Simulation summary

r2SCAN predicts that a S-on-O substitution (SO) in TlSbO3 (space group R-3) (1 in 18) has a lattice parameter a of 5.395 angstrom, a unit cell dimension c of 22.84 angstrom, a doped-site bond distance d_avg, averaged over the 2 nearest neighbours of 2.457 angstrom and a ΔV_atom/V_atom of 4.197 %.
r2SCAN gives Si2C (space group I-4m2) a lattice parameter a of 3.301 angstrom, a unit cell dimension c of 14.36 angstrom, a crystal density of 2.893 g/cm³, a mean distance to the closest neighbouring atom of 1.996 angstrom and a minimum interatomic distance of 1.940 angstrom.
r2SCAN predicts that a P-on-S substitution (PS) (site 1 of 3) in Ag2BiAlS4 (space group Pmn2_1) (6.25% P) has a lattice parameter a of 8.910 angstrom, a cell length b of 6.741 angstrom, a unit cell dimension c of 6.373 angstrom, a doped-site bond distance d_avg, averaged over the 4 nearest neighbours of 2.474 angstrom and a ΔV_atom/V_atom of 0.228 %.
r2SCAN predicts that Ba5Ag3 (space group P63/mcm) has a lattice parameter a of 10.01 angstrom and a unit cell dimension c of 7.564 angstrom.
r2SCAN+D3(BJ) predicts that ZrS2Br2 (space group P-1) has a lattice parameter a of 6.748 angstrom, a cell length b of 6.911 angstrom, a unit cell dimension c of 7.228 angstrom, a crystal density of 3.969 g/cm³, a mean distance to the closest neighbouring atom of 2.428 angstrom and an average spacing between adjacent layers of 6.473 angstrom.
r2SCAN predicts that a Bi-on-Mg substitution (BiMg) (site 2 of 2) in ordered Mg0.4Zn0.6S0.2Se0.8 (space group R3m) (1 in 8) has a lattice parameter a of 4.035 angstrom, a unit cell dimension c of 50.76 angstrom, a doped-site bond distance d_avg, averaged over the 4 nearest neighbours of 2.873 angstrom and a ΔV_atom/V_atom of 1.865 %.
r2SCAN predicts that S substituting for P (site 1 of 3) in Ga2Al3P5 (space group I-4m2) (1 in 25) has a lattice parameter a of 3.868 angstrom, a unit cell dimension c of 27.25 angstrom, a doped-site bond distance d_avg, averaged over the 4 nearest neighbours of 2.443 angstrom and a ΔV_atom/V_atom of -0.268 %.
HSE06 predicts that Si substituting for Ge in Zr2TiGeO8 (space group P2) (1 in 4) has a lattice parameter a of 5.409 angstrom, a cell length b of 5.437 angstrom, a unit cell dimension c of 5.690 angstrom, a doped-site bond distance d_avg, averaged over the 6 nearest neighbours of 1.819 angstrom and a ΔV_atom/V_atom of -1.136 %.
r2SCAN predicts that a Ge-on-Si substitution (GeSi) in Cu2ZnSiSe2Te2 (space group C2) (1 in 4) has a lattice parameter a of 12.80 angstrom, a cell length b of 5.777 angstrom, a unit cell dimension c of 5.754 angstrom, a doped-site bond distance d_avg, averaged over the 4 nearest neighbours of 2.522 angstrom and a ΔV_atom/V_atom of 0.670 %.
r2SCAN predicts that La3YSb4 (space group Cmmm) has a lattice parameter a of 9.157 angstrom, a cell length b of 12.95 angstrom and a unit cell dimension c of 4.584 angstrom.
r2SCAN gives RhCo2Ni (space group P4mm) a lattice parameter a of 2.574 angstrom and a unit cell dimension c of 7.029 angstrom.
HSE06 predicts that a Ca-on-Sr substitution (CaSr) in SrGeOSe2 (space group P2_12_12_1) (1 in 8) has a lattice parameter a of 4.751 angstrom, a cell length b of 8.351 angstrom, a unit cell dimension c of 12.70 angstrom, a mean shortest interatomic distance from the doping site of 2.363 angstrom and a ΔV_atom/V_atom of -1.027 %.